Within RPBE, a regular aluminum–oxygen bond near the interface of amorphous Al2O3 on SnO(001) (0.4 Å into the amorphous Al2O3 from interface 1, total charge 0, reaction: Al-O + H2 → Al-H + H-O) (remark: one path at one site in one model; an end point may not be fully relaxed; may include a change elsewhere in the stack; not checked against measurements) is found to have an EIS relative to neutral site + H2(g) of 1.66 eV.

an O vacancy near where Al2O3 meets the cation-terminated (001) face of In0.5Ga0.5As (2.0 Å into the amorphous Al2O3 from interface 1, the upper cation-terminated (001) face of In0.5Ga0.5As against Al2O3, total charge 0, reaction: the O vacancy + H2 → 2 H on its cations) was studied in RPBE (remark: one path at one site in one model; not checked against measurements), where its EIS relative to neutral site + H2(g) equals 0.25 eV, its transition-state energy relative to the isolated neutral site and gas-phase H2 equals 0.93 eV and its FS energy referenced to the separated reactants, neutral site and gas-phase H2 equals -0.48 eV.

a regular Si-Si bond near the interface of SiO2 on Si0.75Ge0.25(001) strained to Si (1.5 Å into the Si0.75Ge0.25 from interface 1, total charge 0, reaction: Si-Si + H2 → Si-H + H-Si) was studied in hybrid DFT (HSE06) (remark: one path at one site in one model; not checked against measurements), where its EIS relative to neutral site + H2(g) equals 1.18 eV, its transition-state energy relative to the isolated neutral site and gas-phase H2 equals 2.30 eV and its FS energy referenced to the separated reactants, neutral site and gas-phase H2 equals 0.86 eV.

a regular silicon–oxygen bond near the interface of SiO2 on the polar faces of Al0.25Ga0.75N (1.4 Å into the amorphous SiO2 from interface 2, the N face, (000-1), of Al0.25Ga0.75N against SiO2, total charge 0, reaction: Si-O + H2 → Si-H + H-O) was studied in HISS (remark: one path at one site in one model; the bonds that change differ from those named; the reactants have a lower arrangement; not checked against measurements), where its EIS relative to neutral site + H2(g) equals 0.05 eV.

Within HISS, an ordinary Al–O bond near the interface between the Al2SiO5 film and the GaN(0001) surface (1.4 Å into the amorphous Al2SiO5 from interface 1, the Ga face, (0001), of GaN against Al2SiO5, total charge 0, reaction: Al-O + H2 → Al-H + H-O) (remark: one path at one site in one model; the bonds that change differ from those named; not checked against measurements) is found to have an EIS relative to neutral site + H2(g) of 0.58 eV, a transition-state energy relative to the isolated neutral site and gas-phase H2 of 3.33 eV and a FS energy referenced to the separated reactants, neutral site and gas-phase H2 of 2.61 eV.

Within RPBE, an O vacancy near the interface of amorphous Al2O3 on ZnO(11-20) (5.3 Å into the amorphous Al2O3 from interface 1, total charge 0, reaction: the O vacancy + H2 → 2 H on its cations) (remark: one path at one site in one model; not checked against measurements) is found to have an EIS relative to neutral site + H2(g) of 0.80 eV, a transition-state energy relative to the isolated neutral site and gas-phase H2 of 1.53 eV and a FS energy referenced to the separated reactants, neutral site and gas-phase H2 of -0.18 eV.

Within r2SCAN+rVV10, an O vacancy close to an interface in the HfO2:Al/SiO2/Si(001) stack (0.2 Å into the amorphous HfO2 from interface 3, the second interface of SiO2 with HfO2, total charge 0, reaction: the O vacancy + H2 → 2 H on its cations) (remark: one path at one site in one model; may include a change elsewhere in the stack; not checked against measurements) is found to have an EIS relative to neutral site + H2(g) of -0.13 eV, a transition-state energy relative to the isolated neutral site and gas-phase H2 of 0.23 eV and a FS energy referenced to the separated reactants, neutral site and gas-phase H2 of -0.09 eV.

a regular Al-O bond near the interface of orthorhombic HfO2(100) on amorphous Al2O3 (1.1 Å into the amorphous Al2O3 from interface 1, total charge 0, reaction: Al-O + H2 → Al-H + H-O) was studied in DFT (r2SCAN) (remark: one path at one site in one model; may include a change elsewhere in the stack; not checked against measurements), where its EIS relative to neutral site + H2(g) equals 1.96 eV and its FS energy referenced to the separated reactants, neutral site and gas-phase H2 equals 2.19 eV.

Within r2SCAN+rVV10, O vacancy close to the Si(001)/HfO2 interface (1.0 Å into the amorphous HfO2 from interface 2, the lower (001) face of Si against HfO2, total charge 0, reaction: the O vacancy + H2 → 2 H on its cations) (remark: one path at one site in one model; the H2 is bound to the site; may include a change elsewhere in the stack; not checked against measurements) is found to have an EIS relative to neutral site + H2(g) of 0.51 eV, a transition-state energy relative to the isolated neutral site and gas-phase H2 of 0.57 eV and a FS energy referenced to the separated reactants, neutral site and gas-phase H2 of -0.83 eV.